When tricarbonyl(2,3-dimethylbutadiene)ruthenium adsorbed on fluorine-terminated TiN(111) with fluorine on every site that the next nitrogen layer would occupy (cell footprint 0.93 nm²) is calculated with transition-state theory on optB88-vdW//r2SCAN+rVV10 (remark: not checked against measurements), the log10 of the rate coefficient for molecular desorption in s⁻¹ at 150 °C is 10.6, the log10 of the rate coefficient for molecular desorption in s⁻¹ at 250 °C is 12.0 and the log10 of the rate coefficient for molecular desorption in s⁻¹ at 350 °C is 12.9.
When trimethylgallium adsorbed on a full inhibitor layer of (dimethylamino)trimethylsilane (bound by SiMe3(NMe2) + H* → SiC3H9* + C2H7N; 2.8 per nm²), less one molecule per cell, on amorphous SiO2 with 4.1 OH per nm² (1.45 nm² cell) is calculated with transition-state theory on optB88-vdW//r2SCAN+rVV10 (remark: not checked against measurements; one patch of a glass that a learned potential made; the slab has a lower form; with estimated vibrations), the log10 of the rate coefficient for molecular desorption in s⁻¹ at 150 °C is 11.2 and the log10 of the rate coefficient for molecular desorption in s⁻¹ at 250 °C is 12.8.
We ran transition-state theory on rev-vdW-DF2//r2SCAN+rVV10 on tetrakis(dimethylamido)hafnium adsorbed on a full inhibitor layer of butyl(dimethylamino)dimethylsilane (bound by SiMe2(nBu)(NMe2) + H* → SiC6H15* + C2H7N; 2.5 per nm²) on amorphous HfO2 with 6.7 OH per nm² (1.19 nm² cell) (remark: not checked against measurements; one patch of a glass that a learned potential made; with estimated vibrations) and found that its log10 of the rate coefficient for molecular desorption in s⁻¹ at 150 °C is 12.1.
We ran transition-state theory on r2SCAN+rVV10 on (1-ethyl-1,4-cyclohexadiene)(ethylbenzene)ruthenium adsorbed on a full inhibitor layer of pyridine (bound by pyridine → C5H4N* + ½ H2; 4.7 per nm²) on pristine Cu(111) (cell footprint 1.48 nm²) (remark: not checked against measurements; with estimated vibrations) and found that its log10 of the rate coefficient for molecular desorption in s⁻¹ at 150 °C is 11.9.